amorphous Ga₂O₃, Ga atom (bonded to 4 O; to 6 O without the defect; 3.90 Å from the defect) at interstitial H (charge -1; as a hydroxyl; nearest metals Ga at 2.4 Å, Ga at 2.6 Å, Ga at 2.6 Å, Ga at 2.7 Å and Ga at 2.8 Å) by HSE06 on r²SCAN geometries (remark: such values missed their lab check; a learned potential made the glass; metals trap two of the electrons; includes a lasting rearrangement of the glass) → ⁷¹Ga quadrupole coupling C_Q (eQV_zz/h) 28.8 MHz